When a (010) slab of WMo2 (~9 Å thick ({110} of the parent cubic lattice), outermost Mo replaced by Ta) is calculated with DFT (LDA), the workfunction is 5.01 eV.
When Ag3Pd (space group Pm-3m) is calculated with DFT-r2SCAN, the electronic DOS in a window of about ±0.4 eV centered on the Fermi energy is 0.250 states/eV per atom.
We ran DFT-PBEsol on Sn substituting for As (Sn_As) (site 3 of 3) in ordered AlP0.5As0.5 (space group Cm) (with 8.33% tin) and found that its a is 20.59 angstrom, its cell parameter along the b axis is 3.927 angstrom, its c-axis lattice parameter is 6.877 angstrom, its average bond length at the dopant site (4 nearest neighbors) is 2.602 angstrom and its relative change in mean atomic volume is 1.078 %.
We ran r²SCAN+D4 on Cu3Al (space group Pmmn) and found that its electronic DOS in a window of about ±0.2 eV centered on the Fermi energy is 0.307 states/eV per atom.